Calculations on a (001) slab of Zn4Au2Zr3 (about 14 Å thick ({10-11} on the underlying hexagonal axes)) with r2SCAN meta-GGA yield a density of states within about 0.2 eV of the Fermi level of 0.580 states/eV per atom.
With HISS+SOC, we obtain for PtIrSi (No. 216) a calculated band gap of 0.00 eV.
Calculations on a substitutional lead impurity at the indium site (site 2 of 2) in In2Sc3YN6 (No. 6) (1 in 4) with HSE06 hybrid DFT yield a calculated widest gap near the Fermi level of 1.521 eV and a calculated gap between filled and empty levels of 0.000 eV.
With DFT-LDA, we obtain for a Ga5Co4Mn(1 1 0) slab (No. 123) (5.9 Å film) a density of states within about 0.2 eV of the Fermi level of 0.930 states/eV per atom and a largest spin moment on one atom of 3.242 μB.
With PET-OMat-S (machine-learned potential), we obtain for Ni2PtFe2Mn (No. 99) (remark: not the ground state) a volume of 12.5 Å³/atom.
With HSE06 hybrid DFT, we obtain for a L21 InPt2Sc(1 1 0) slab (9.2 Å film) a density of states within about 0.2 eV of the Fermi level of 0.288 states/eV per atom.
With HSE06 hybrid DFT, we obtain for Na4LiSbO5 (Cm) a mean distance from Li to its 4 nearest neighbours of 2.155 Å and a mean distance from Na to its 4 nearest neighbours of 2.284 Å.
Calculations on a substitutional hafnium impurity at the niobium site (site 2 of 7) in Nb13Ti3 (No. 38) (7.69% Hf) with r2SCAN meta-GGA yield a density of states within about 0.4 eV of the Fermi level of 1.427 states/eV per atom.
With rVV10, we obtain for an isolated sheet of ytterbium oxide bromide (No. 129) (1 layer) a cleavage energy of 0.35 J/m2.
Calculations on ordered Ga0.8Al0.2Sb (No. 119) with HSE06 hybrid DFT yield a calculated widest gap near the Fermi level of 0.955 eV and a calculated gap between filled and empty levels of 0.955 eV. In the lab, Ga0.8Al0.2Sb (alloy, F-43m) shows a band gap of 0.94 eV (300 K, cast ingot, p-type 8.6e17 to 2.8e18 cm-3, optical).
With r2SCAN meta-GGA, we obtain for a (110) slab of Al2FeMn (about 8 Å thick, with Co for the outermost Fe) a density of states within about 0.2 eV of the Fermi level of 0.478 states/eV per atom, a spin polarisation near the Fermi level of -24.52 % and a largest spin moment on one atom of 3.708 μB.
With r2SCAN meta-GGA, we obtain for ordered Cs2K0.5Na0.5As (No. 187) an energy of formation of -0.45 eV/atom.
With DFT (PBEsol), we obtain for a SnPb4S5(0 1 0) slab (No. 12) (8.3 Å film) an electron affinity of 3.42 eV.
With HSE06 hybrid DFT, we obtain for a neutral tin vacancy defect in SnMnNa2Se4 (No. 82) (32-atom cell, from the pure elements) (remark: doubtful: it includes the strain energy of another functional's geometry) a defect formation energy of 5.74 eV.
With DFT (PBEsol), we obtain for a Rh5Cr2(0 0 1) slab (No. 15) (13.5 Å film) a density of states within about 0.2 eV of the Fermi level of 1.224 states/eV per atom, a spin polarisation near the Fermi level of 7.81 % and a largest spin moment on one atom of 2.260 μB.
Calculations on a substitutional carbon impurity at the oxygen site (site 2 of 2) in Nb4O5 (No. 137) (1 in 20) with HSE06 hybrid DFT (remark: doubtful: it includes the strain energy of another functional's geometry) yield a substitution energy of 5.69 eV.
With r2SCAN meta-GGA, we obtain for AgYBaSSe2 (No. 63) an energy of formation of -1.87 eV/atom.
Calculations on an isolated sheet of Bi2S2Te (No. 160) (2 layers) with HSE06+D3 (remark: doubtful) yield an ionization energy of 6.69 eV.
With r2SCAN meta-GGA, we obtain for a substitutional manganese impurity at the titanium site (site 2 of 3) in Ti10Ge7 (No. 162) (1 in 20) a lattice constant a of 7.661 Å, a lattice constant c of 5.306 Å, a mean distance from the doped site to its 8 nearest neighbours of 2.694 Å and a change in volume per atom of -0.372 %.
Calculations on ordered Sb2Se0.5Te2.5 (No. 44) with r2SCAN meta-GGA (remark: doubtful: it includes the strain energy of another functional's geometry) yield an energy of formation of 0.04 eV/atom.
With r²SCAN+rVV10, we obtain for a substitutional lanthanum impurity at the strontium site in Sr2BaO (No. 227) (1 in 16) (remark: doubtful: the cells may be in different spin or electronic states, so their differences needn't come from the stated change) a substitution energy of -1.19 eV.
With PBEsol+D3(BJ), we obtain for an isolated sheet of arsenic (No. 164) (2 layers) an electron affinity of 4.00 eV.
With PBEsol+DMFT, we obtain for a Pt3Co(1 1 0) slab (No. 47) (8.8 Å film) a largest lasting moment of a d shell in the paramagnet of 1.746 μB and a largest instantaneous moment of a d shell of 1.996 μB.
Calculations on a Tl2KBr3(0 1 0) slab (No. 71) (16.4 Å film) with DFT (PBEsol) yield an ionization energy of 5.34 eV.
With DFT (PBEsol), we obtain for TiTa3C4 (No. 139) a density of states within about 0.2 eV of the Fermi level of 0.308 states/eV per atom.
With r2SCAN meta-GGA, we obtain for a neutral hafnium vacancy defect (12-fold site) in Al2PtHf6 (No. 189) (27-atom cell) a mean outward shift of the defect site's first shell of neighbours of -0.051 Å and a largest shift of a host atom of 0.174 Å.
Calculations on an ordered Mg0.5Hg0.5Se(1 0 0) slab (No. 33) (14.8 Å film) with DFT (PBEsol) yield an electron affinity of 4.61 eV.
Calculations on MgBaAsH (No. 156) with DFT-LDA yield a calculated smallest direct gap of 2.136 eV.
Calculations on the (11-20) surface of BaLaAu2Sn2 (P-3m1) (4.8 Å film) with DFT (PBEsol) yield a surface energy of 0.88 J/m2.
Calculations on a magnesium sulphate(1 1 0) slab (No. 141) (7.0 Å film) with MACE-MPA-0+D3(BJ) (machine-learned potential) yield a surface energy of 0.75 J/m2.
Calculations on the (101) surface of SrGa6 (P4/nbm) (4.8 Å film) with DFT (PBEsol) yield a mean distance to the nearest neighbour of 2.603 Å, a distance between the film's outermost nuclei of 4.145 Å and a shortest distance between two atoms of 2.464 Å.
Calculations on Zn4P6N12O (No. 217) with DFT-LDA yield a calculated widest gap near the Fermi level of 2.921 eV and a calculated gap between filled and empty levels of 2.921 eV.